According to r2SCAN+rVV10, MgMnTe2 (R3m) has a C11 of 60.6 GPa, a C12 of 32.4 GPa, a C13 of 28.9 GPa, a C33 of 63.6 GPa, a C44 of 10.8 GPa and a C14 of -4.6 GPa.

At the r2SCAN+U level, rhombohedral NiSnO3 (R3c) shows a C11 of 326 GPa, a C12 of 146 GPa, a C13 of 134 GPa, a C33 of 279 GPa, a C44 of 102 GPa and a C14 of -4.0 GPa.

At the r2SCAN+rVV10 level, orthorhombic Zn(NH3)CO3 (Pna21) shows a C11 of 39.3 GPa, a C12 of 18.5 GPa, a C13 of 14.5 GPa, a C22 of 61.0 GPa, a C23 of 28.8 GPa and a C33 of 27.4 GPa.

According to r2SCAN+U, monoclinic Ba3ZrV2O9 (C2) has a C44 of 74.5 GPa, a C55 of 93.6 GPa, a C66 of 87.6 GPa, a C15 of 1.1 GPa, a C25 of -14.8 GPa and a C35 of -7.1 GPa.

According to r²SCAN, La6Al2C (Fm-3m) has a C11 of 76.7 GPa, a C12 of 21.5 GPa and a C44 of 28.1 GPa.

According to r2SCAN+rVV10, triclinic C12H26N6O8 (P-1) has a C11 of 43.8 GPa, a C12 of 22.8 GPa, a C13 of 32.0 GPa, a C22 of 48.4 GPa, a C23 of 28.8 GPa and a C33 of 44.0 GPa.

According to r²SCAN, SrCu2GeS4 (Pmn21) (remark: elastically unstable) has a C44 of -7.1 GPa, a C55 of 21.9 GPa and a C66 of 17.0 GPa.

According to r2SCAN+rVV10, triclinic C30H28Co2N6O10 (P-1) has a C44 of 5.0 GPa, a C55 of 5.6 GPa, a C66 of 17.1 GPa, a C14 of 1.5 GPa, a C15 of 1.2 GPa and a C16 of 2.7 GPa.